Relaxed structures from a DFT study of an N vacancy near the interface of SiO2 on the polar faces of Al0.25Ga0.75N

They can include metastable forms and reference structures, such as a clean host or a free molecule. Learned potentials proposed many of the starting structures, and made any amorphous part.

A periodic cell (Al20Ga59H6N74O73Si33, charge +2, net moment 1 μB), relaxed in r2SCAN:
265
Lattice="11.4786 0 0 -0.4415 11.4701 0 0.8757 -0.6175 24.9292" pbc="T T T"
N 8.494 7.168 0.49
N 2.302 8.828 0.454
N 4.627 11.057 0.597
N 9.405 4.15 0.694
N 3.296 5.713 0.732
N 0.16 6.441 0.71
N 5.423 7.926 0.691
N 6.242 4.889 0.758
N 1.885 0.411 0.885
N 10.374 1.126 0.937
N 7.228 1.9 0.877
N 1.037 3.393 0.856
N 10.755 9.557 0.85
N 7.789 10.314 0.85
N 4.138 2.693 0.973
Ga 8.034 5.402 1.246
Ga 10.291 7.705 1.222
Ga 4.096 9.29 1.199
Ga 6.802 0.076 1.333
Ga 3.75 0.843 1.293
Ga 11.154 4.698 1.333
Ga 1.919 7.027 1.26
Ga 7.223 8.506 1.298
Al 1.053 10.057 1.264
Al 0.592 1.655 1.449
Ga 9.018 2.387 1.401
Ga 2.787 3.975 1.421
Al 5.022 6.171 1.375
Al 9.488 10.849 1.433
Ga 5.92 3.169 1.5
N 8.043 5.452 3.248
N 10.28 7.722 3.215
N 4.114 9.223 3.227
N 1.105 9.981 3.202
N 6.787 0.088 3.306
N 3.731 0.857 3.317
N 0.628 1.649 3.326
N 11.175 4.693 3.29
N 5.013 6.222 3.286
N 1.977 7.016 3.263
N 7.166 8.485 3.264
N 9.45 10.795 3.317
N 8.978 2.407 3.358
N 5.918 3.208 3.429
N 2.812 4.002 3.372
Ga 1.934 0.321 3.832
Ga 10.324 1.124 3.92
Ga 4.13 2.675 3.91
Ga 1.03 3.443 3.936
Ga 9.397 4.214 3.918
Al 6.331 4.987 3.912
Al 3.269 5.759 3.9
Ga 0.168 6.486 3.865
Ga 8.523 7.225 3.886
Al 5.434 7.989 3.862
Al 2.389 8.76 3.874
Ga 10.784 9.497 3.852
Ga 7.671 10.27 3.911
Ga 4.594 11.004 3.869
Ga 7.221 1.871 3.962
N 1.934 0.342 5.832
N 6.338 4.986 5.819
N 3.244 5.768 5.814
N 5.424 8.037 5.791
N 2.419 8.751 5.818
N 10.786 9.52 5.813
N 10.329 1.117 5.868
N 7.201 1.84 5.915
N 4.126 2.665 5.919
N 1.002 3.454 5.88
N 9.451 4.22 5.878
N 0.195 6.461 5.854
N 8.536 7.256 5.853
N 7.631 10.318 5.889
N 4.612 11.008 5.9
Ga 3.712 0.842 6.227
Ga 8.996 2.407 6.45
Ga 2.771 3.988 6.439
Al 11.189 4.712 6.45
Al 1.933 6.994 6.413
Ga 1.062 10.021 6.443
Ga 9.445 10.785 6.442
Al 6.784 0.095 6.49
Ga 0.616 1.641 6.454
Ga 5.935 3.203 6.466
Ga 8.098 5.476 6.51
Ga 5.022 6.255 6.495
Ga 10.316 7.75 6.457
Ga 7.191 8.511 6.495
Al 4.148 9.249 6.457
N 11.198 4.684 8.342
N 1.942 6.984 8.32
N 6.731 0.108 8.405
N 0.655 1.622 8.405
N 8.984 2.39 8.378
N 5.911 3.256 8.431
N 2.803 3.963 8.384
N 10.296 7.783 8.415
N 4.202 9.255 8.394
N 1.081 10.062 8.417
N 9.464 10.778 8.39
N 8.062 5.46 8.471
N 5.073 6.249 8.506
N 7.149 8.489 8.473
Ga 10.299 1.11 8.993
Ga 7.227 1.916 9.04
Al 4.188 2.934 8.979
Ga 9.434 4.176 9.021
Ga 3.273 5.746 9.045
Ga 0.135 6.478 8.956
Ga 2.397 8.753 8.959
Ga 7.706 10.272 9.018
Ga 1.841 0.333 9.146
Ga 1.031 3.424 9.058
Al 6.365 4.988 9.145
Ga 8.541 7.249 9.115
Ga 10.775 9.53 9.113
Al 4.741 10.872 9.118
Al 5.454 7.987 9.172
N 4.106 2.705 10.752
N 10.326 1.125 10.89
N 9.449 4.107 10.929
N 0.169 6.498 10.879
N 2.378 8.682 10.888
N 7.725 10.294 10.93
N 7.273 1.92 10.986
N 1.006 3.317 10.997
N 3.212 5.722 11.027
N 4.55 11.017 10.97
N 2.027 0.402 11.092
N 6.329 4.933 11.099
N 8.556 7.25 11.055
N 10.857 9.595 11.107
N 5.36 8.082 11.156
Al 1.883 6.951 11.253
Ga 6.839 0.117 11.534
Ga 11.202 4.687 11.538
Ga 3.857 1.009 11.571
Al 0.553 1.565 11.614
Al 9.044 2.38 11.572
Ga 5.85 3.088 11.6
Ga 9.459 10.843 11.599
Ga 2.751 3.899 11.663
Ga 8.182 5.414 11.672
Ga 7.241 8.539 11.707
Al 3.959 9.329 11.69
Ga 1.205 10.038 11.673
Ga 4.989 6.213 11.824
Ga 10.347 7.743 11.772
O 5.037 1.937 13.006
O 2.667 9.802 13.117
O 11.707 0.928 13.203
H 2.884 3.728 13.166
O 6.916 -0.103 13.293
O 9.314 2.12 13.257
O 11.417 5.149 13.27
H 10.562 7.867 13.284
O 8.724 5.244 13.37
O 7.534 8.899 13.471
O 4.989 5.997 13.632
O 9.074 11.031 13.734
Si 10.289 1.073 13.993
Si 7.488 10.39 14.064
Si 10.106 5.232 14.203
O 3.248 7.679 14.504
Si 5.181 2.254 14.641
O 6.374 3.381 14.72
Si 2.999 9.261 14.689
Si 4.11 6.349 14.946
O 4.411 9.99 14.898
O 3.71 2.718 15.114
O 10.16 3.978 15.206
O 2.965 5.222 15.218
O 10.105 6.545 15.176
O 5.572 0.986 15.537
O 10.614 1.443 15.521
O 6.908 10.475 15.577
O 1.143 3.217 15.688
Si 2.672 3.743 15.825
O 7.742 5.592 15.843
O 1.901 9.513 15.833
Si 5.351 10.892 15.867
Si 11.057 2.945 16.034
Si 7.103 4.081 16.022
O 4.991 6.619 16.312
Si 8.936 6.665 16.276
O 8.638 8.265 16.5
O 10.931 9.639 16.637
O 8.108 3.019 16.713
O 5.878 4.296 17.064
Si 0.968 9.372 17.181
Si 9.479 9.384 17.343
O 4.832 10.556 17.344
O 2.975 3.777 17.384
O 10.59 3.071 17.585
Si 5.555 5.781 17.632
O 8.628 10.742 17.61
O 9.441 6.163 17.73
O 1.072 7.91 17.913
Si 9.025 2.969 18.067
O 1.439 10.516 18.249
O 6.892 6.286 18.446
Si 3.121 4.6 18.75
O 4.369 5.638 18.706
O 9.877 8.9 18.842
Si 8.465 0.026 18.939
O 8.836 1.585 18.852
Si 8.393 5.779 18.91
Si 4.913 10.994 18.906
O 1.81 5.519 18.979
O 6.893 -0.117 19.13
O 4.49 0.883 19.13
O 8.523 4.164 19.054
Si 1.366 7.044 19.282
Si 1.681 -0.383 19.773
O 3.399 3.425 19.808
O 4.436 9.709 19.789
O 2.096 1.168 19.97
O 2.584 7.794 20.035
Si 3.579 1.846 20.086
Si 9.944 9.832 20.18
O 11.185 10.857 20.188
O 8.87 6.495 20.273
O 11.55 6.873 20.263
O 8.651 10.781 20.253
Si 3.256 9.093 20.72
O 2.139 10.258 20.83
Si 10.16 7.116 21.041
O 10.018 8.708 21.321
O 4.321 1.889 21.521
O 5.794 -0.251 22.074
O 3.644 8.659 22.248
Si 5.248 1.159 22.596
O 10.09 6.443 22.55
O 5.349 4.173 23.245
O 6.147 8.633 23.167
O 11.485 4.265 23.294
O 1.549 7.31 23.252
O 6.445 1.928 23.389
O 10.191 1.903 23.4
O 8.784 4.104 23.4
O 2.751 4.69 23.36
O 7.394 6.24 23.401
O 1.557 0.88 23.52
O 4.677 6.602 23.547
Si 2.701 8.372 23.548
Ga 6.028 10.374 23.503
O 8.212 -0.566 23.586
O 8.73 8.316 23.581
O 10.35 10.334 23.63
Ga 7.022 3.71 23.72
Ga 1.189 5.568 23.67
Si 8.954 6.727 23.669
O 2.004 9.854 23.703
O 4.147 0.635 23.757
Si 10.212 3.452 23.799
Si 4.204 5.068 23.85
Si 6.15 7.228 23.835
Ga 11.286 0.582 23.87
Si 2.726 -0.061 24.042
Si 8.873 9.844 23.999
H 8.064 1.26 24.78
H 1.943 2.767 24.759
H 11.572 9.034 24.758
H 5.115 2.118 24.887

A periodic cell (Al20Ga59H6N74O73Si33, charge +3), relaxed in r2SCAN:
265
Lattice="11.4786 0 0 -0.4415 11.4701 0 0.8757 -0.6175 24.9292" pbc="T T T"
N 8.494 7.166 0.487
N 2.304 8.822 0.453
N 4.627 11.056 0.607
N 9.405 4.15 0.694
N 3.297 5.714 0.728
N 0.16 6.442 0.707
N 5.425 7.924 0.687
N 1.036 3.396 0.85
N 6.242 4.892 0.755
N 10.752 9.554 0.846
N 7.793 10.311 0.85
N 1.889 0.412 0.9
N 10.372 1.124 0.933
N 7.231 1.901 0.872
N 4.139 2.69 0.991
Ga 8.035 5.403 1.238
Ga 10.289 7.704 1.214
Ga 4.097 9.283 1.185
Al 1.052 10.051 1.246
Ga 6.811 0.077 1.315
Ga 3.752 0.84 1.289
Ga 11.153 4.701 1.325
Ga 1.918 7.025 1.253
Ga 7.224 8.504 1.29
Al 0.587 1.661 1.435
Ga 9.021 2.388 1.394
Ga 2.783 3.981 1.409
Al 5.023 6.171 1.369
Al 9.49 10.848 1.428
Ga 5.929 3.172 1.49
N 8.047 5.455 3.246
N 10.28 7.722 3.213
N 4.114 9.214 3.22
N 1.102 9.974 3.193
N 6.799 0.09 3.297
N 0.619 1.658 3.317
N 11.175 4.695 3.288
N 5.014 6.221 3.285
N 1.975 7.019 3.263
N 7.167 8.486 3.263
N 9.455 10.796 3.317
N 3.731 0.859 3.376
N 8.978 2.409 3.356
N 5.929 3.214 3.424
N 2.805 4.013 3.366
Ga 1.9 0.313 3.797
Ga 10.783 9.493 3.846
Ga 4.622 10.978 3.834
Ga 10.319 1.127 3.913
Ga 4.138 2.716 3.88
Ga 1.027 3.447 3.93
Ga 9.399 4.217 3.911
Al 6.337 4.993 3.905
Al 3.267 5.768 3.893
Ga 0.168 6.487 3.858
Ga 8.525 7.227 3.88
Al 5.438 7.985 3.857
Al 2.389 8.761 3.866
Ga 7.678 10.268 3.904
Ga 7.224 1.871 3.955
N 1.919 0.34 5.82
N 6.342 4.988 5.816
N 3.243 5.773 5.814
N 5.426 8.037 5.793
N 2.42 8.758 5.819
N 10.789 9.52 5.814
Ga 3.72 0.845 5.949
N 10.33 1.12 5.869
N 7.2 1.839 5.914
N 4.13 2.679 5.916
N 1.003 3.454 5.88
N 9.453 4.221 5.878
N 0.197 6.463 5.855
N 8.538 7.26 5.853
N 7.634 10.319 5.891
N 4.624 11 5.89
Ga 0.617 1.643 6.444
Ga 8.996 2.41 6.442
Ga 2.768 3.993 6.428
Al 11.191 4.714 6.447
Al 1.931 7.001 6.406
Ga 10.317 7.75 6.45
Ga 1.064 10.024 6.435
Ga 9.449 10.786 6.434
Al 6.785 0.096 6.483
Ga 5.941 3.206 6.452
Ga 8.103 5.48 6.502
Ga 5.024 6.253 6.484
Ga 7.193 8.512 6.489
Al 4.149 9.25 6.452
N 11.203 4.686 8.344
N 1.936 7.005 8.317
N 6.74 0.112 8.407
N 0.649 1.633 8.405
N 8.976 2.397 8.376
N 5.933 3.272 8.425
N 2.792 3.987 8.381
N 10.296 7.781 8.414
N 4.208 9.241 8.401
N 1.086 10.065 8.422
N 9.479 10.782 8.391
N 8.075 5.469 8.468
N 5.074 6.235 8.506
N 7.148 8.492 8.479
Ga 10.271 1.123 8.996
Ga 7.227 1.922 9.048
Al 4.229 3.103 9.019
Ga 9.439 4.181 9.021
Ga 3.257 5.781 9.044
Ga 0.136 6.48 8.96
Ga 2.4 8.758 8.982
Ga 7.738 10.264 9.022
Ga 1.029 3.433 9.069
Al 6.393 5.002 9.146
Ga 8.546 7.25 9.119
Ga 10.763 9.509 9.124
Ga 1.62 0.279 9.249
Al 5.463 7.955 9.176
Al 4.889 10.74 9.196
N 4.106 2.686 10.737
N 10.332 1.126 10.895
N 9.45 4.107 10.928
N 0.168 6.501 10.882
N 2.377 8.677 10.909
N 7.728 10.297 10.935
N 7.276 1.922 10.992
N 1.004 3.319 11.008
N 3.209 5.719 11.028
N 4.554 11.007 10.986
N 2.018 0.398 11.118
N 6.328 4.929 11.099
N 8.556 7.251 11.058
N 10.859 9.599 11.117
N 5.361 8.08 11.158
Al 1.878 6.945 11.282
Ga 11.196 4.693 11.547
Ga 6.858 0.127 11.56
Ga 3.863 1.004 11.578
Al 9.048 2.385 11.581
Ga 5.856 3.086 11.617
Ga 9.462 10.846 11.626
Al 0.543 1.581 11.653
Ga 2.745 3.901 11.671
Ga 8.185 5.414 11.678
Ga 7.243 8.537 11.716
Al 3.955 9.316 11.722
Ga 1.204 10.022 11.725
Ga 4.989 6.208 11.832
Ga 10.344 7.74 11.785
O 5.027 1.929 12.999
O 2.656 9.815 13.13
O 11.698 0.909 13.221
H 2.922 3.706 13.164
O 6.913 -0.108 13.31
O 9.315 2.109 13.261
O 11.427 5.157 13.273
H 10.564 7.875 13.294
O 8.737 5.238 13.367
O 7.528 8.894 13.478
O 4.986 5.984 13.632
O 9.067 11.023 13.743
Si 10.281 1.065 14.016
Si 7.481 10.38 14.085
Si 10.114 5.231 14.212
O 3.243 7.674 14.471
Si 5.173 2.252 14.646
O 6.371 3.373 14.708
Si 2.996 9.253 14.703
Si 4.1 6.344 14.943
O 4.413 9.976 14.894
O 3.701 2.72 15.104
O 10.165 3.968 15.198
O 2.952 5.219 15.207
O 10.107 6.544 15.179
O 5.559 0.977 15.53
O 10.606 1.438 15.538
O 6.896 10.468 15.592
O 1.139 3.209 15.692
Si 2.665 3.743 15.829
O 7.741 5.594 15.828
O 1.904 9.499 15.846
Si 5.337 10.886 15.877
Si 11.054 2.943 16.047
Si 7.098 4.085 16.014
O 4.974 6.626 16.307
Si 8.932 6.665 16.277
O 8.638 8.267 16.494
O 10.933 9.633 16.634
O 8.101 3.024 16.707
O 5.865 4.304 17.042
Si 0.964 9.365 17.194
Si 9.482 9.382 17.343
O 4.8 10.557 17.346
O 2.976 3.78 17.384
O 10.579 3.078 17.591
Si 5.545 5.785 17.627
O 8.635 10.744 17.603
O 9.432 6.158 17.728
O 1.07 7.902 17.918
Si 9.011 2.971 18.068
O 1.433 10.511 18.258
O 6.885 6.29 18.433
O 4.364 5.639 18.705
O 8.822 1.584 18.845
Si 3.118 4.599 18.755
O 9.878 8.899 18.841
Si 8.461 0.022 18.931
Si 8.382 5.779 18.908
Si 4.904 10.991 18.911
O 1.807 5.514 18.986
O 6.889 -0.132 19.109
O 4.493 0.882 19.15
O 8.503 4.164 19.053
Si 1.361 7.038 19.289
Si 1.675 -0.383 19.781
O 3.4 3.423 19.81
O 4.431 9.704 19.793
O 2.09 1.168 19.974
O 2.575 7.791 20.046
Si 3.572 1.845 20.096
Si 9.938 9.832 20.181
O 8.645 10.781 20.248
O 11.18 10.855 20.2
O 8.859 6.494 20.271
O 11.543 6.869 20.264
Si 3.249 9.093 20.722
O 2.136 10.261 20.839
Si 10.151 7.114 21.036
O 10.005 8.705 21.321
O 4.299 1.892 21.541
O 5.794 -0.239 22.068
O 3.643 8.668 22.253
O 10.088 6.439 22.547
Si 5.244 1.165 22.601
O 5.349 4.176 23.239
O 6.144 8.636 23.17
O 11.487 4.26 23.294
O 1.546 7.312 23.253
O 6.439 1.931 23.403
O 10.186 1.9 23.402
O 8.785 4.108 23.402
O 2.749 4.689 23.36
O 7.39 6.237 23.396
O 1.561 0.88 23.537
O 4.674 6.605 23.544
Si 2.701 8.369 23.547
Ga 6.029 10.377 23.488
O 8.211 -0.566 23.597
O 8.723 8.312 23.582
O 10.35 10.33 23.627
Ga 7.022 3.716 23.711
Ga 1.186 5.569 23.66
Si 8.952 6.722 23.663
O 2.002 9.85 23.727
O 4.156 0.626 23.774
Si 10.212 3.45 23.795
Si 4.203 5.069 23.841
Si 6.149 7.226 23.829
Ga 11.284 0.579 23.86
Si 8.874 9.839 23.996
Si 2.73 -0.063 24.05
H 8.069 1.266 24.774
H 1.94 2.774 24.752
H 11.565 9.032 24.754
H 5.12 2.107 24.903

A periodic cell (Al20Ga59H6N74O73Si33, charge +1), relaxed in r2SCAN:
265
Lattice="11.4786 0 0 -0.4415 11.4701 0 0.8757 -0.6175 24.9292" pbc="T T T"
N 8.491 7.17 0.492
N 2.296 8.833 0.456
N 4.621 11.058 0.597
N 9.401 4.15 0.695
N 3.291 5.71 0.736
N 0.157 6.441 0.713
N 5.418 7.927 0.697
N 6.237 4.886 0.762
N 1.879 0.41 0.877
N 10.372 1.128 0.941
N 7.22 1.898 0.885
N 1.034 3.39 0.863
N 10.754 9.56 0.854
N 7.781 10.318 0.852
N 4.133 2.691 0.968
Ga 10.289 7.708 1.23
Ga 4.092 9.296 1.217
Ga 3.743 0.843 1.31
Ga 11.152 4.696 1.34
Ga 8.029 5.402 1.254
Ga 1.917 7.028 1.269
Ga 7.218 8.509 1.307
Al 1.052 10.062 1.285
Ga 6.789 0.076 1.355
Ga 9.011 2.387 1.409
Ga 2.786 3.969 1.438
Al 5.017 6.17 1.383
Al 9.482 10.85 1.439
Al 0.593 1.65 1.463
Ga 5.907 3.165 1.515
N 8.036 5.45 3.25
N 10.275 7.722 3.216
N 4.108 9.231 3.235
N 1.103 9.986 3.212
N 6.77 0.087 3.318
N 3.726 0.855 3.3
N 0.63 1.643 3.334
N 11.17 4.691 3.291
N 5.008 6.222 3.288
N 1.974 7.015 3.264
N 7.16 8.485 3.265
N 9.442 10.795 3.317
N 8.973 2.406 3.359
N 5.905 3.204 3.438
N 2.813 3.993 3.381
Ga 1.953 0.329 3.88
Ga 10.324 1.124 3.926
Ga 1.028 3.44 3.944
Ga 9.392 4.213 3.924
Al 6.321 4.981 3.921
Al 3.265 5.753 3.908
Ga 0.164 6.485 3.871
Ga 8.517 7.224 3.892
Al 5.426 7.992 3.868
Al 2.385 8.761 3.883
Ga 10.781 9.501 3.859
Ga 7.661 10.273 3.919
Ga 4.569 11.024 3.922
Ga 7.213 1.871 3.972
Ga 4.119 2.645 3.958
N 1.946 0.346 5.848
N 6.33 4.982 5.822
N 3.239 5.764 5.816
N 5.418 8.037 5.79
N 2.413 8.744 5.817
N 10.778 9.519 5.813
N 10.324 1.117 5.867
N 7.196 1.84 5.917
N 4.114 2.642 5.935
N 0.996 3.455 5.88
N 9.445 4.22 5.878
N 0.19 6.46 5.853
N 8.529 7.254 5.853
N 7.622 10.318 5.889
N 4.59 11.02 5.921
Ga 2.773 3.977 6.445
Al 1.929 6.99 6.417
Ga 1.058 10.026 6.447
Ga 9.438 10.786 6.444
Al 6.767 0.094 6.493
Ga 3.691 0.837 6.524
Ga 0.617 1.636 6.46
Ga 8.99 2.404 6.454
Ga 5.917 3.197 6.474
Al 11.185 4.71 6.452
Ga 8.089 5.473 6.514
Ga 5.016 6.255 6.5
Ga 10.31 7.751 6.46
Ga 7.183 8.511 6.497
Al 4.143 9.255 6.46
N 11.191 4.684 8.34
N 1.94 6.973 8.321
N 6.719 0.107 8.402
N 0.661 1.614 8.403
N 8.987 2.386 8.379
N 5.893 3.244 8.436
N 2.805 3.95 8.387
N 10.291 7.786 8.412
N 4.196 9.26 8.39
N 1.081 10.068 8.412
N 9.451 10.778 8.386
N 8.05 5.456 8.471
N 5.069 6.254 8.505
N 7.144 8.488 8.469
Al 4.156 2.829 8.946
Ga 2.391 8.755 8.938
Ga 2.03 0.385 9.031
Ga 10.324 1.106 8.98
Ga 7.224 1.912 9.029
Ga 1.029 3.415 9.043
Ga 9.428 4.173 9.018
Ga 3.276 5.723 9.041
Ga 0.129 6.478 8.951
Ga 7.684 10.28 9.007
Al 6.346 4.976 9.139
Ga 8.535 7.25 9.109
Ga 10.787 9.548 9.092
Al 4.652 10.945 9.061
Al 5.443 8.003 9.164
N 4.105 2.71 10.747
N 10.322 1.126 10.879
N 9.447 4.109 10.927
N 0.167 6.498 10.875
N 2.376 8.686 10.872
N 7.719 10.294 10.92
N 4.545 11.026 10.945
N 2.039 0.409 11.048
N 7.272 1.919 10.977
N 1.006 3.319 10.985
N 3.212 5.724 11.025
N 8.554 7.25 11.049
N 6.327 4.935 11.096
N 10.852 9.594 11.088
Al 1.884 6.956 11.229
N 5.358 8.085 11.152
Ga 6.822 0.113 11.509
Ga 11.206 4.683 11.528
Ga 3.848 1.009 11.555
Al 0.566 1.552 11.571
Al 9.043 2.377 11.559
Ga 5.843 3.087 11.576
Ga 2.756 3.894 11.649
Ga 1.202 10.059 11.602
Ga 9.455 10.842 11.564
Ga 8.179 5.414 11.664
Ga 7.238 8.541 11.694
Al 3.959 9.342 11.667
Ga 4.987 6.218 11.812
Ga 10.347 7.75 11.756
O 5.048 1.946 13.006
O 2.701 9.793 13.107
O 11.718 0.943 13.178
O 9.317 2.13 13.248
H 2.868 3.74 13.158
O 6.915 -0.102 13.276
O 11.411 5.142 13.264
H 10.553 7.869 13.269
O 8.715 5.25 13.371
O 7.541 8.904 13.461
O 4.997 6.009 13.628
O 9.081 11.04 13.719
Si 10.301 1.08 13.964
Si 7.498 10.4 14.041
Si 10.101 5.232 14.192
O 3.256 7.68 14.535
Si 5.191 2.254 14.633
O 6.381 3.384 14.73
Si 3.014 9.266 14.677
Si 4.125 6.352 14.945
O 4.425 9.988 14.917
O 3.722 2.715 15.119
O 10.159 3.986 15.209
O 2.982 5.223 15.224
O 10.108 6.545 15.172
O 5.584 0.99 15.538
O 10.627 1.446 15.498
O 6.93 10.487 15.562
O 1.151 3.224 15.678
Si 2.682 3.743 15.817
O 1.904 9.523 15.819
O 7.75 5.587 15.857
Si 5.375 10.897 15.862
Si 11.065 2.945 16.016
Si 7.113 4.074 16.029
O 5.014 6.609 16.314
Si 8.945 6.663 16.276
O 8.643 8.262 16.505
O 10.934 9.645 16.641
O 8.118 3.01 16.719
O 5.895 4.285 17.082
Si 0.978 9.378 17.168
Si 9.483 9.383 17.345
O 2.977 3.774 17.381
O 4.881 10.559 17.35
O 10.607 3.062 17.574
Si 5.57 5.775 17.635
O 8.625 10.737 17.62
O 9.455 6.165 17.731
O 1.079 7.917 17.908
Si 9.046 2.964 18.064
O 1.453 10.52 18.237
O 6.905 6.28 18.456
Si 3.127 4.601 18.742
O 4.378 5.637 18.705
O 9.881 8.897 18.844
O 8.861 1.584 18.858
Si 8.41 5.776 18.91
Si 4.932 10.998 18.91
Si 8.476 0.028 18.951
O 1.819 5.524 18.972
O 4.495 0.88 19.119
O 8.547 4.162 19.052
O 6.904 -0.097 19.163
Si 1.375 7.049 19.277
Si 1.695 -0.382 19.762
O 3.404 3.426 19.803
O 4.45 9.709 19.79
O 2.104 1.17 19.962
O 2.595 7.799 20.025
Si 3.588 1.846 20.078
Si 9.958 9.83 20.181
O 11.199 10.854 20.176
O 8.885 6.493 20.274
O 11.562 6.873 20.263
O 8.667 10.781 20.262
Si 3.268 9.094 20.72
O 2.153 10.262 20.82
Si 10.172 7.114 21.046
O 10.037 8.707 21.322
O 4.338 1.889 21.506
O 5.786 -0.262 22.084
O 3.645 8.651 22.246
Si 5.249 1.155 22.596
O 10.09 6.445 22.555
O 6.146 8.632 23.172
O 5.345 4.168 23.252
O 11.479 4.271 23.294
O 1.549 7.311 23.252
O 6.45 1.924 23.38
O 10.194 1.906 23.395
O 8.778 4.099 23.397
O 2.75 4.693 23.359
O 7.394 6.246 23.406
O 1.552 0.879 23.511
Ga 6.022 10.372 23.522
O 8.207 -0.565 23.578
O 4.678 6.598 23.551
O 8.734 8.322 23.577
Si 2.698 8.376 23.552
O 10.344 10.34 23.631
O 4.136 0.649 23.747
Ga 7.018 3.704 23.733
Ga 1.188 5.569 23.68
Si 8.954 6.734 23.675
O 2.007 9.86 23.683
Si 10.208 3.453 23.803
Si 6.147 7.229 23.845
Ga 11.284 0.586 23.881
Si 4.202 5.065 23.859
Si 2.721 -0.058 24.041
Si 8.867 9.85 24.004
H 8.054 1.255 24.787
H 1.943 2.761 24.766
H 11.576 9.038 24.761
H 5.104 2.119 24.883
